Calculated properties

At the optB88-vdW on rev-vdW-DF2 geometries level, an ordered monolayer of the amine C10H6F17N (R-NH2 → RNH2*, R = 1H,1H,2H,2H-perfluorodecyl) on pristine (110) facet of W (1-molecule cell, 2.83 molecules/nm²) (remark: not checked against measurements) shows a ΔE_rxn per molecule (vs uncoated surface + gas, negative if favourable) of -2.47 eV.
According to ωB97M-V//PBE0-D3(BJ), gaseous Ir(MeCp)(CO)2 has a ground-spin-state multiplicity of 1.
According to DFT (r2SCAN), a Zn atom (bonded to 4 O; 3.58 Å from the defect) at interstitial H (charge -1; as H on metal; nearest metals Zn at 1.6 Å, In at 2.1 Å, Ga at 2.3 Å, Ga at 2.9 Å and Ga at 3.0 Å) in amorphous InGaZnO₄ cooled from the melt at 270 K/ps (remark: not checked against measurements; a learned potential made the glass; usually not the lowest form at this charge; without the cell's charged background, about 0.2 eV higher per unit of positive charge; with the core hole its sign may differ) has an initial-state chemical shift of the Zn 1s binding energy from its mean in the defect-free film of 0.00 eV and an initial-state contribution to the Zn 1s binding energy shift, referenced to the same atom with no defect present of -0.06 eV.
According to optB88-vdW//rev-vdW-DF2, the reaction AlH(CH3)2F* + TiF3* → Al(CH3)2F* + TiHF3* on Al-terminated γ-TiAl(110) (remark: the same calculation in rev-vdW-DF2 missed its lab check; a lower minimum lies just before the saddle; the top lies below the separated reactants or products) has an energy barrier measured from the isolated adsorbed reactants of -0.15 eV.
At the DD-r2SCAN level, the N_O–N_O complex in bixbyite In₂O₃ (Ia-3) (ground-state structure at each charge state q) (remark: the supercell may bias an open shell's anisotropy; not checked against measurements) shows a minimum eigenvalue of the elastic dipole tensor P(q = +1), electron chemical potential at the VBM (positive for a defect that expands the host) of -1.7 eV, a second-largest principal value of the elastic dipole tensor P_ij at q = +1 with the Fermi level at the valence band edge (positive sign for expansion) of 5.6 eV and a largest elastic dipole eigenvalue at charge +1, Fermi energy at the valence-band maximum (positive if the lattice expands) of 9.5 eV.
At the rev-vdW-DF2 level, HN(CH₃)₂ on Rh(111) shows a shortest N–Rh bond length between adsorbate and surface of 2.17 Å and an internal C-N bond length of the adsorbate of 1.48 Å.
According to optB88-vdW//rev-vdW-DF2, the reaction SiN(CH3)2* → N(CH3)2* + Si* on Mo(110) (remark: the same calculation in rev-vdW-DF2 missed its lab check) has an energy barrier for the surface reaction from the adsorbed initial state of 0.53 eV.
According to LAK, a stack of amorphous Al2O3 between Mo(110) electrodes (interface 1) (remark: one small model of the interface; the same calculation in HSE06 failed its lab check) has a barrier for electron emission from the metal Fermi level to the oxide conduction band edge of 1.63 eV.
At the DFT (LDA) level, wurtzite GaN alloyed with Sc at 16.7% of the cation sites ((0001) epitaxial film, +1% biaxial strain, alloy modeled by one Ga₄₀Sc₈N₄₈ SQS) (remark: not checked against measurements) shows an ε_⊥^S (static, E ⊥ c) of 10.60 and a static dielectric constant parallel to c at constant strain, ε_∥^S of 12.35.
According to DFT-PBEsol, a 3-atom Ag cluster on bare Ge(100), with buckled dimers (p(2×2)) (lowest form found, unreacted with the surface) (remark: the same calculation in r2SCAN+rVV10 missed its lab check; may include a change of the surface itself; an atom lies within the surface) has a detachment energy of one atom to an isolated adatom of 0.45 eV.
At the DFT-PBEsol level, wurtzite ZnO alloyed with Be at 50% of the cation sites (zero pressure, one Zn₂₄Be₂₄O₄₈ SQS, single-domain state) (remark: not checked against measurements; functionals disagree widely) shows a piezoelectric stress coefficient e33 of 0.70 C m⁻².
At the hybrid DFT (HSE06) level, Cl_Sb in AlSb (remark: spin-orbit coupling matters here, and is left out) shows a (2+/0) defect level above the top of the valence band of 0.73 eV and a (2+/0) defect level below the bottom of the conduction band of 1.02 eV.
According to r2SCAN-D4//ωB97X-D3(BJ), dissociative electron ionisation of an isolated NbO₂Cl molecule giving neutral NbO₂, Cl⁺ and 2 outgoing electrons (remark: not checked against measurements) has a 0 K thermochemical limit for the reaction of 17.75 eV.
According to r2SCAN + Boltzmann transport with a constant mean free path, Lu₃Ni₂Ge₃ (Cmcm) (r²SCAN geometry, a < b < c setting) (remark: this method missed its lab check; so anisotropic that a polycrystal's value can lie far from the mean) has an ordinary R_H at 295 K (H ∥ a, low-field limit, negative if electron-like) of -2.92 ×10⁻¹⁰ m³/C, a low-field Hall coefficient R_0 for H ∥ b at T = 295 K of 8.57 ×10⁻¹⁰ m³/C, an ordinary weak-field Hall coefficient at 295 K with the field along the c axis (negative for electron-like carriers) of 9.38 ×10⁻¹⁰ m³/C and an orientationally averaged weak-field ordinary Hall coefficient at 295 K of 5.01 ×10⁻¹⁰ m³/C.
According to DFT (r2SCAN), tetragonal (P42/nmc) Hf₀.₅Zr₀.₅O₂ doped with 12.5 at.% Si (cation basis) (cell and ions relaxed to zero stress, single Hf₁₄Zr₁₄Si₄O₆₄ SQS cell) (remark: the same calculation in r2SCAN+rVV10 missed its lab check; the tetragonal cell is distorted, and is tetragonal only on average; the cell is held, and may deform if free) has an orientationally averaged static dielectric constant, clamped cell of 32.3, a lowest principal static κ at fixed strain of 20.3, an intermediate principal value of the clamped static dielectric tensor of 35.2 and a highest principal static relative permittivity at constant strain of 41.4.
At the hybrid DFT (HSE06) level, Vac_Si in hafnon (HfSiO₄) (charge -1, spin 1/2, about C1 symmetry, nucleus: Hf with 8 O at 2.08 to 2.26 Å, 3.08 Å from the atom with the most spin) shows a net spin within the atom's Voronoi cell of 0.003 electrons and an atomic d spin population ρ_d (PAW sphere) of 0.003 electrons.
At the PBEsol + Landauer transport level, carbon at an asymmetric Σ75 (3 -4 0)/(2 -11 10) grain boundary with a misorientation of 52.2° in CsCl-type RuAl (lowest-energy structure located, 3.0 solutes per nm²) (remark: the same calculation in r2SCAN missed its lab check on pure metals' clean boundaries; the solute changed the boundary's structure) shows a solute contribution to the specific grain boundary resistance of 0.57 fΩ m², an AR of 1.85 fΩ m², a mean reflection coefficient for electrons arriving from the (3 -4 0) grain of 71.5 %, a mean reflection coefficient for electrons arriving from the (2 -11 10) grain of 71.6 % and an area-normalized Landauer conductance of 0.3878 ×10¹⁵ S/m².
At the r2SCAN+rVV10 level, the etch step (*N)3Si(NH2) + HF(g) + HF(g) → (*N)2SiF(NH2) + *NH + HF(g) (HF breaking the Si-N back bond, with a second HF as the proton's relay) on β-Si3N4(10-10) with 4.5 NH2 and 4.5 NH per nm² (1.32 nm² cell) (remark: this method missed its lab check on barriers; a higher saddle may lie on the way; a lower adsorbed state, with the proton already passed, may exist; a lower path may exist; a proton is already shared or passed in the adsorbed state; the saddle covers only a later part of the step) shows an E(TS) − E(adsorbed reactants) of 2.02 eV.
At the a collision-limit estimate on PBE0-D3(BJ) level, the gas-phase reaction WOF4(NH2Me) → WOF4 + MeNH2 (remark: not checked against measurements) shows a log10 of the upper-bound first-order rate constant (s⁻¹) in the high-pressure limit at 200 °C of 5.7, a log10 of the upper-bound first-order rate constant (s⁻¹) in the high-pressure limit at 300 °C of 7.8 and a log10 of the upper-bound first-order rate constant (s⁻¹) in the high-pressure limit at 400 °C of 9.3.
According to optB88-vdW//rev-vdW-DF2, the elementary step CH₂C* → CH₂* + C* on CoSi(100) with mixed Co/Si termination (remark: not checked against measurements; the surface itself rearranges) has a ΔE of reaction with adsorbates at infinite separation of 0.94 eV.
At the rev-vdW-DF2//r2SCAN+rVV10 level, bis(diethylamino)silane adsorbed on a full inhibitor layer of (dimethylamino)trimethylsilane (bound by SiMe3(NMe2) + H* → SiC3H9* + C2H7N; 0.7 per nm²) on methylated amorphous SiO2 (a model of SiOCH), with 2.8 Si-CH3 and 1.4 OH per nm² (1.45 nm² cell) (remark: not checked against measurements; one patch of a glass that a learned potential made; the slab may have a lower form) shows a molecular adsorption energy (negative if bound) of -0.72 eV.
At the rev-vdW-DF2 level, crystalline Ga(NH₃)Cl₃ (molecular crystal, space group Pbca, 8 formula units per primitive cell, hypothetical packing copied from the Al analogue) (remark: this method missed its lab check on differences between like compounds; a free molecule has an imaginary mode) shows a ZPE correction to the sublimation energy of -3.2 kJ/mol.
According to binary-encounter-Bethe (BEB) theory on Hartree-Fock orbitals with an ωB97M-V threshold, gaseous IrBr2 (name: iridium dibromide) (remark: not checked against measurements; Hartree-Fock's electronic state may differ from DFT's) has a total electron impact ionisation cross-section at 70 eV of 12.4 Å², a total electron impact ionisation cross-section at 100 eV of 11.8 Å², a total electron impact ionisation cross-section at 200 eV of 9.18 Å², a total electron impact ionisation cross-section at 500 eV of 5.32 Å² and a total electron impact ionisation cross-section at 1000 eV of 3.21 Å².
At the HSE06-D3(BJ)//r2SCAN+rVV10 level, the reaction Ge2H6(g) → GeH3* + GeH3* (dissociative adsorption) at the two atoms of one dimer (bare Si and bare Si) on H-passivated Si₀.₂₅Ge₀.₇₅(001)-2×1, except at the reaction site (lateral cell area of 2.51 nm²) (remark: r2SCAN+rVV10 missed its lab check on barriers; a lower path may exist; one random arrangement of the alloy) shows a surface reaction barrier from the adsorbed reactant, E_act of 0.70 eV, an E_TS − E(separated reactants) of -0.01 eV and an energetic span δE, max(E_j − E_i) with state j after state i of 0.70 eV.
At the transition-state theory on CCSD(T)//PBE0-D3(BJ) with Lindemann falloff level, the gas-phase reaction RhO2 → Rh + O2 (remark: the same calculation in ωB97M-V missed its lab check on main-group rates; the saddle lies below the separated products; a large T1 diagnostic; the program warned about an electronic state; spin-orbit coupling is treated only roughly; a ground state's spin is unsure) shows a base-10 logarithm of the reaction rate constant in s⁻¹ at 300 °C in N₂ at 100 Pa of -27.0.
At the DFT (r2SCAN) level, an In atom (neighbours O at 2.07, 2.08, 2.36, 2.39 and 2.39 Å; nearest metal Ga at 3.05 Å; 2.01 Å from the defect) at an O vacancy (charge +1; the missing O was bonded to 1 In and 2 Ga; nearest metals Ga at 1.7 Å, In at 2.0 Å, Ga at 2.4 Å, Zn at 2.7 Å and Ga at 3.6 Å) in amorphous In-Ga-Zn oxide (In:Ga:Zn = 1:2:1) (remark: not checked against measurements; a learned potential made the glass; this method's Ga and In couplings were 30 to 70% too small in two measured radicals; the isotropic part lacks core polarization; this form is never the stable one in HSE06) shows a ¹¹⁵In isotropic hyperfine coupling constant of 1204 MHz, a smallest-magnitude eigenvalue of the In-115 hyperfine matrix of 1154 MHz, a second-strongest principal hyperfine coupling to the indium-115 nucleus of 1159 MHz and a principal ¹¹⁵In hyperfine coupling constant of greatest magnitude of 1299 MHz.
At the B2GP-PLYP-D3(BJ)//ωB97X-D3(BJ) level, the process LiH(g) + e⁻ → Li⁺(g) + H(g) + 2e⁻ (remark: not checked against measurements) shows a 0 K thermochemical limit for the reaction of 7.72 eV.
According to DFT (r2SCAN), MoP (P-6m2) (WC-type phase, stretched in the [10-10] direction under uniaxial stress conditions) has an ε_trans along [-12-10] at ε_axial = +15% of -2.6 %, an ε_trans along [-12-10] at ε_axial = +17.5% of -2.8 %, an ε_trans along [-12-10] at ε_axial = +18.4% of -2.8 %, an ε_trans along [-12-10] at ε_axial = +20% of -2.8 % and an ε_trans along [-12-10] at ε_axial = +22.5% of -2.4 %.
At the r2SCAN-D4/SMD//B3LYP-D4 level, the aqueous cleavage of the Si-N bond of Si(OH)3-NH2 (a cluster model of silicon nitride) by HF with HCl (3 further explicit waters, etchant at 1 mol/L, its parts already together, associative path) (remark: this method missed its lab check; the change with temperature is unreliable; ωB97M-V's Si-N barriers are far below those from measured etch rates) shows a log10(k_Eyring/s⁻¹) per bond at 80 °C with 1 mol/L pre-associated etchant of 10.3.
At the r2SCAN+rVV10 level, a 5-layer stack of WS2 in AbA CaC BcB CaC AcA stacking (atomic planes listed from the bottom, A/B/C for anions and a/b/c for cations) (remark: not checked against measurements) shows a CB edge position (0.53 of the way from the zone centre to K) vs. top vacuum level of -4.085 eV, a layer-projected weight of the conduction band minimum (CBM) on layer 1 from the bottom of 4 %, a layer-projected weight of the conduction band minimum (CBM) on layer 2 from the bottom of 19 %, a layer-projected weight of the conduction band minimum (CBM) on layer 3 from the bottom of 39 %, a layer-projected weight of the conduction band minimum (CBM) on layer 4 from the bottom of 27 % and a layer-projected weight of the conduction band minimum (CBM) on layer 5 from the bottom of 10 %.
At the LAK on r2SCAN geometries level, an O atom (neighbours Ga at 1.78 Å (which has 3 O), Ga at 1.92 Å (5 O), Ga at 1.94 Å (5 O); 3.02 Å from the defect) at an O vacancy holding one H (charge 0; as H on metal; the missing O was bonded to 3 Ga; nearest metals Ga at 1.1 Å, Ga at 1.8 Å, Ga at 3.0 Å, Ga at 3.5 Å and Ga at 3.7 Å) in amorphous Ga₂O₃ (remark: a learned potential made the glass; this form is never the stable one in HSE06) shows a site-projected s spin magnetisation (PAW sphere) of 0.006 electrons and a p-orbital spin population in the atom's PAW sphere of 0.074 electrons.
At the DFT (r2SCAN) level, an O atom (bonded to 4 In; 2.39 Å from the defect) at interstitial H (charge -1; as H on metal; nearest metals Ga at 1.7 Å, In at 1.7 Å, Ga at 2.6 Å, In at 2.9 Å and In at 3.4 Å) in amorphous In-Ga mixed oxide with a molar In-to-Ga ratio of 3:1 (remark: not checked against measurements; a learned potential made the glass; usually not the lowest form at this charge; includes a lasting rearrangement of the glass; without the cell's charged background, about 0.2 eV higher per unit of positive charge; with the core hole its sign may differ) shows an initial-state chemical shift of the O 1s binding energy from its mean in the defect-free film of -0.17 eV and an initial-state contribution to the O 1s binding energy shift, referenced to the same atom with no defect present of -0.28 eV.